Calculated properties

When a vacancy of N in wurtzite GaN (P63mc) (net spin 0 μB at charge +1 and 1 μB at charge 0) is calculated with HISS, the mass-weighted displacement ΔQ between charge states +1 and 0 is 3.00 amu^½ Å and the largest atomic displacement between the +1 and 0 charge states is 0.17 Å. When Mg on Hf's site in HfZrO4 (Pc) (net spin 1 μB at charge -1 and 0 μB at charge -2) is calculated with HISS (remark: one charge is never the lowest (negative U)), the mass-weighted displacement ΔQ between charge states -1 and -2 is 2.93 amu^½ Å and the largest atomic displacement between the -1 and -2 charge states is 0.18 Å. We ran r²SCAN on an In vacancy defect in cubic indium(III) phosphide (No. 216) (net spin moment: 1 μB for charge -2, 0 μB for charge -3) and found that its mass-weighted displacement ΔQ between charge states -2 and -3 is 3.90 amu^½ Å and its largest atomic displacement between the -2 and -3 charge states is 0.32 Å. We ran DD-r2SCAN on a Ti-on-Hf substitution in monoclinic hafnia (net spin moment: 1 μB for charge +1, 0 μB for charge 0) and found that its mass-weighted displacement ΔQ between charge states +1 and 0 is 3.05 amu^½ Å and its largest atomic displacement between the +1 and 0 charge states is 0.23 Å. We ran DD-r2SCAN on a complex of a Ge-on-Si substitution and a N vacancy defect in β-silicon nitride (at the N site with 3 Si neighbors (average distance 1.73 Å), spin moment 1 μB in the 0 charge state and 0 μB in the -1 charge state, with the -1 charge state in a metastable structure) and found that its mass-weighted displacement ΔQ between charge states 0 and -1 is 2.68 amu^½ Å and its largest atomic displacement between the 0 and -1 charge states is 0.26 Å. When a W-on-Ga substitution in beta-gallium(III) oxide (No. 12) (6-coordinate Ga site, mean Ga–O bond length 2.00 Å, spin-only moments 0 μB (charge +3) and 1 μB (charge +2)) is calculated with DD-r2SCAN, the mass-weighted displacement ΔQ between charge states +3 and +2 is 2.29 amu^½ Å and the largest atomic displacement between the +3 and +2 charge states is 0.13 Å. We ran HSE06 on a Cd-on-Si substitution in zinc-blende SiGe (No. 216) (ordered-alloy cell, N↑ − N↓ equivalent to 1 μB with defect charge -1 and 0 μB with defect charge -2) and found that its mass-weighted displacement ΔQ between charge states -1 and -2 is 1.76 amu^½ Å and its largest atomic displacement between the -1 and -2 charge states is 0.09 Å. When interstitial O near the interface of amorphous SiO2 on amorphous InGaZnO4 (2.9 Å into the amorphous InGaZnO4 from interface 2, bonded to 2 O + 1 Zn at charge +2, bonded to 1 In + 1 Si + 2 Zn at charge -2) is calculated with HSE06 (remark: one site in one model; the glass itself may hold the carrier; its depth differs with its charge; this method missed its lab check; includes rebonding), the mass-weighted displacement ΔQ between charge states +2 and +1 is 8.5 amu^½ Å. We ran r²SCAN on a single vacancy in diamond cubic silicon (net spin moment: 0 μB for charge 0, 1 μB for charge -1) (remark: the spin is unsure) and found that its mass-weighted displacement ΔQ between charge states 0 and -1 is 2.57 amu^½ Å and its largest atomic displacement between the 0 and -1 charge states is 0.19 Å. We ran HSE06 on an Os-on-Si substitution in alpha-quartz silicon dioxide (No. 154) (total magnetic moment 3 μB for q = -1 and 2 μB for q = -2, metastable configuration at q = -2) and found that its mass-weighted displacement ΔQ between charge states -1 and -2 is 3.44 amu^½ Å and its largest atomic displacement between the -1 and -2 charge states is 0.30 Å. When O-vacancy defect near the interface of an amorphous HfO<sub>2</sub> film on amorphous In<sub>3</sub>GaZn<sub>2</sub>O<sub>8</sub> (a-In<sub>3</sub>GaZn<sub>2</sub>O<sub>8</sub> side, 5.0 Å from interface 1, local coordination 3 Ga + 1 Zn) is calculated with HSE06 (remark: one site in one model; one charge is only metastable; the glass itself may hold the carrier; the defect moves or rebonds away from this site; a lower structure may be missing; this method missed its lab check; includes rebonding), the mass-weighted displacement ΔQ between charge states +2 and 0 is 10.4 amu^½ Å. We ran r²SCAN on N on O's site in wurtzite ZnO (P63mc) (net spin 1 μB at charge 0 and 0 μB at charge -1) (remark: this level is far from its measurements) and found that its mass-weighted displacement ΔQ between charge states 0 and -1 is 2.06 amu^½ Å and its largest atomic displacement between the 0 and -1 charge states is 0.09 Å. We ran HSE06 on interstitial H near the interface of amorphous HfO2 on amorphous InGaZnO4 (5.4 Å into the amorphous InGaZnO4 from interface 2, bonded to 1 O at charge +1, bonded to 1 O at charge -1) (remark: one site in one model; one charge is only metastable; the glass itself may hold the carrier; the H stays a proton, with its electrons on the stack's own atoms; its depth differs with its charge; this method missed its lab check; includes rebonding) and found that its mass-weighted displacement ΔQ between charge states +1 and -1 is 15.8 amu^½ Å. When a complex of a B-on-Si substitution and a C vacancy defect in 4H-silicon carbide (hk pair with h on the C sublattice and k on the Si sublattice, net magnetic moment 1 μB when the charge is 0 and 0 μB when it is -1) is calculated with r²SCAN, the mass-weighted displacement ΔQ between charge states 0 and -1 is 1.72 amu^½ Å and the largest atomic displacement between the 0 and -1 charge states is 0.23 Å. When a Ru-on-Zr substitution in monoclinic zirconium dioxide (No. 14) (net spin moment: 2 μB for charge 0, 1 μB for charge -1) is calculated with DD-r2SCAN, the mass-weighted displacement ΔQ between charge states 0 and -1 is 1.41 amu^½ Å and the largest atomic displacement between the 0 and -1 charge states is 0.13 Å. We ran HSE06 on an O vacancy near the interface of amorphous Hf0.5Zr0.5O2 on amorphous SiO2 (2.7 Å into the amorphous Hf0.5Zr0.5O2 from interface 1, at a site bonded to 2 Hf + 1 Zr) (remark: one site in one model; the glass itself may hold the carrier; includes a wider rearrangement of the stack; not converged with the cell's size; a lower structure may be missing; this method missed its lab check; includes rebonding) and found that its mass-weighted displacement ΔQ between charge states +2 and 0 is 31.9 amu^½ Å. When a Zn vacancy defect in monoclinic IGZO (InGaZnO<sub>4</sub>) (No. 10) (ordered cations, spin moment of 0 μB in the 0 charge state and 1 μB in the -1 charge state, with the 0 state in a metastable geometry) is calculated with DD-r2SCAN (remark: one charge is never the lowest (negative U); may be a broken-symmetry spin state), the mass-weighted displacement ΔQ between charge states 0 and -1 is 3.33 amu^½ Å and the largest atomic displacement between the 0 and -1 charge states is 0.22 Å. We ran r²SCAN on a single vacancy in cubic diamond (carbon) (total magnetic moment 2 μB for q = 0 and 3 μB for q = -1, metastable configuration at q = 0) and found that its mass-weighted displacement ΔQ between charge states 0 and -1 is 0.38 amu^½ Å and its largest atomic displacement between the 0 and -1 charge states is 0.04 Å. We ran HSE06 on interstitial H near the interface of nitrided SiO2 on 4H-SiC(11-20) (3.8 Å inside a-SiO<sub>2</sub> from interface 2, coordinated by 1 N (q = +1) or 1 Si (q = -1)) (remark: one site in one model; a metastable level; this method missed its lab check; includes rebonding) and found that its mass-weighted displacement ΔQ between charge states 0 and -1 is 5.2 amu^½ Å. We ran HISS on an Y-on-Al substitution in α-aluminum oxide (No. 167) (net spin moment: 1 μB for charge +1, 0 μB for charge 0) and found that its mass-weighted displacement ΔQ between charge states +1 and 0 is 2.19 amu^½ Å and its largest atomic displacement between the +1 and 0 charge states is 0.22 Å. When near-interface O vacancy in Al<sub>2</sub>O<sub>3</sub>/Si(001) (in amorphous Al<sub>2</sub>O<sub>3</sub>, 6.7 Å from interface 1 (Al<sub>2</sub>O<sub>3</sub> on the top Si(001) surface), site bonded to 3 Al) is calculated with HSE06 (remark: one site in one model; includes a wider rearrangement of the stack; not converged with the cell's size; a lower structure may be missing; this method missed its lab check; includes rebonding), the mass-weighted displacement ΔQ between charge states +2 and 0 is 12.9 amu^½ Å. We ran DD-r2SCAN on an Au-on-Ga substitution in zinc-blende gallium(III) phosphide (No. 216) (net spin moment: 2 μB for charge 0, 1 μB for charge -1) (remark: the spin is unsure) and found that its mass-weighted displacement ΔQ between charge states 0 and -1 is 2.25 amu^½ Å and its largest atomic displacement between the 0 and -1 charge states is 0.10 Å. We ran HISS on a Ru-on-Ga substitution in cubic gallium(III) arsenide (net spin moment: 0 μB for charge +1, 1 μB for charge 0) and found that its mass-weighted displacement ΔQ between charge states +1 and 0 is 2.60 amu^½ Å and its largest atomic displacement between the +1 and 0 charge states is 0.14 Å.